Computed values

| Crystal | Symmetry | System | Functional | Remark | Result |
|---|---|---|---|---|---|
| zinc-blende AlAs | F-43m | Nb on Al's site | DD-RSH-CAM | - | full width at half maximum of the emission band at 300 K for electron capture at charge +1 0.24 eV |
| 3R-MoS2 | R3m | H on S's site, on the 3a site with 3 Mo neighbours at a mean 2.40 Å | DD-RSH-CAM | this method missed its lab check on levels | full width at half maximum of the emission band at 300 K for electron capture at charge 0 0.17 eV |
| Cu2O (copper(I) oxide) | Pn-3m, cubic | substitutional Ga on the Cu site | DFT-HSE06 | - | full width at half maximum of the emission band at 300 K for electron capture at charge +1 0.27 eV |
| α-gallium(III) nitride | - | substitutional B on the N site | DFT-HSE06 | - | 300 K emission peak width (FWHM) for capture of a VBM hole by the -1 charge state 0.46 eV |
| HfZrO4 | P-1 | C on O's site, an ordered alloy, on the 2i site with 1 Hf + 2 Zr + 1 O neighbours at a mean 2.20 Å | DFT-HSE06 | - | full width at half maximum of the emission band at 300 K for electron capture at charge +4 0.78 eV |
| MgO (magnesia) | Fm-3m, cubic | substitutional As on the O site | DFT-HSE06 | not checked against measurements | 300 K emission peak width (FWHM) for capture of a VBM hole by the -1 charge state 0.67 eV |
| α-aluminium fluoride | R-3c, rhombohedral | Ti interstitial defect | DD-RSH-CAM | a lower state may be missing; this method missed its lab check on levels | full width at half maximum of the emission band at 300 K for electron capture at charge +3 0.92 eV |
| Al7BN8 | Cm, monoclinic | Zn interstitial defect, ordered phase of the alloy | DFT-HSE06 | a lower state may be missing; the guest may have taken a host atom's site; this method missed its lab check on levels | 300 K emission peak width (FWHM) for capture of a VBM hole by the +1 charge state 0.84 eV |
| rutile titania | P42/mnm, tetragonal | H interstitial defect | DD-RSH-CAM | not checked against measurements | 300 K emission peak width (FWHM) for capture of a VBM hole by the 0 charge state 0.68 eV |
| fluorite calcium fluoride | - | substitutional Y on the Ca site | DFT-HSE06 | this method missed its lab check on levels | 300 K emission peak width (FWHM) for capture of a VBM hole by the 0 charge state 0.77 eV |
| zinc-blende AlP | F-43m | interstitial Si | DD-RSH-CAM | a lower state may be missing; a charge may not be stable; this method missed its lab check on levels | 300 K emission peak width (FWHM) for capture of a VBM hole by the +1 charge state 0.46 eV |
| BN | F-43m | Mo on B's site | DFT-HSE06 | - | 300 K emission peak width (FWHM) for capture of a VBM hole by the 0 charge state 0.55 eV |
| silicon-I | - | vanadium on a lattice site | DD-RSH-CAM | not converged with the cell's size; this method missed its lab check on levels | full width at half maximum of the emission band at 300 K for electron capture at charge 0 0.24 eV |
| diamond (carbon) | - | Si interstitial defect | DD-RSH-CAM | a lower state may be missing; not converged with the cell's size; this method missed its lab check on levels | 300 K emission peak width (FWHM) for capture of a VBM hole by the -1 charge state 0.39 eV |
| Si2ON2 | Cmc21 | interstitial Fe | DD-RSH-CAM | a lower state may be missing; this method missed its lab check on levels | 300 K emission peak width (FWHM) for capture of a VBM hole by the +1 charge state 0.64 eV |
| monoclinic zirconium dioxide | - | substitutional Ag on the Zr site | DD-RSH-CAM | - | 300 K emission peak width (FWHM) for capture of a VBM hole by the -3 charge state 0.69 eV |
| cubic STO | Pm-3m, cubic | substitutional Zr on the Sr site | DD-RSH-CAM | - | 300 K emission peak width (FWHM) for capture of a VBM hole by the +1 charge state 0.74 eV |
| AlSb | F-43m | interstitial As | DD-RSH-CAM | a lower state may be missing; a charge may not be stable; this method missed its lab check on levels | full width at half maximum of the emission band at 300 K for electron capture at charge 0 0.23 eV |
| 4H-silicon carbide | - | substitutional Mn on the C site, lattice site of multiplicity 2 and Wyckoff letter a, bonded to 4 Si, bond lengths averaging 1.89 Å | DD-RSH-CAM | this method missed its lab check on levels | 300 K emission peak width (FWHM) for capture of a VBM hole by the +1 charge state 0.46 eV |
| ZnInGaO4 (indium gallium zinc oxide) | R3m, rhombohedral | substitutional Ag on the Ga site | DFT-HSE06 | - | 300 K emission peak width (FWHM) for capture of a VBM hole by the -1 charge state 0.60 eV |
| ferroelectric LN | R3c, rhombohedral | W interstitial defect | DD-RSH-CAM | a lower state may be missing; an unsure finite-size correction; the guest may have taken a host atom's site; this method missed its lab check on levels | 300 K emission peak width (FWHM) for capture of a VBM hole by the +5 charge state 0.85 eV |
| ordered In0.125Al0.875N | Cm, monoclinic | substitutional Sb on the In site, ordered phase of the alloy | DD-RSH-CAM | a charge may not be stable | 300 K emission peak width (FWHM) for capture of a VBM hole by the +1 charge state 0.72 eV |
| zinc-blende Ge0.5Si0.5 | - | substitutional La on the Ge site | DFT-HSE06 | not converged with the cell's size; a charge may not be stable; not checked against measurements | full width at half maximum of the emission band at 300 K for electron capture at charge 0 0.25 eV |
| ordered Ga0.125Al0.875N | Cm, monoclinic | substitutional Co on the Al site, atomically ordered alloy, substitution at the 2a Wyckoff site, 4 neighbouring N atoms, average site–N distance 1.90 Å | DFT-HSE06 | this method missed its lab check on levels | full width at half maximum of the emission band at 300 K for electron capture at charge 0 0.58 eV |
| tetragonal BaTiO3 | P4mm | Sb on Ti's site | DFT-HSE06 | the perfect host is probably unstable at 0 K; a charge may not be stable; this method missed its lab check on levels | 300 K emission peak width (FWHM) for capture of a VBM hole by the 0 charge state 0.67 eV |
| zinc-blende ZnSe | - | Ru interstitial defect | DFT-HSE06 | a lower state may be missing; this method missed its lab check on levels | full width at half maximum of the emission band at 300 K for electron capture at charge +2 0.37 eV |
| cubic zinc telluride | - | W interstitial defect | DD-RSH-CAM | a lower state may be missing; this method missed its lab check on levels | 300 K emission peak width (FWHM) for capture of a VBM hole by the 0 charge state 0.26 eV |
| ceria (cerium dioxide) | - | W interstitial defect | DD-RSH-CAM | a lower state may be missing; a charge may not be stable; this method missed its lab check on levels | 300 K emission peak width (FWHM) for capture of a VBM hole by the +3 charge state 0.53 eV |
| wurtzite ZnO | P63mc | vanadium (V, which isn't a vacancy) on Zn's site | DD-RSH-CAM | this method missed its lab check on levels | full width at half maximum of the emission band at 300 K for electron capture at charge +2 0.81 eV |
| c-boron phosphide | - | substitutional O on the P site | DFT-HSE06 | this method missed its lab check on levels | full width at half maximum of the emission band at 300 K for electron capture at charge +1 0.25 eV |
| cubic boron arsenide | - | Mo interstitial defect | DFT-HSE06 | a lower state may be missing; this method missed its lab check on levels | full width at half maximum of the emission band at 300 K for electron capture at charge +1 0.18 eV |
| rutile stannic oxide | P42/mnm, tetragonal | substitutional Y on the Sn site | DD-RSH-CAM | a lower state may be missing; this method missed its lab check on levels | full width at half maximum of the emission band at 300 K for electron capture at charge 0 0.71 eV |